DFT results

WCr2MnB4 in Imm2, no spin
functional: PBE
energy of formation: -0.43 eV per atom

GdSb2O4I in P4/mmm
functional: r²SCAN
net moment: 0.00 μB per atom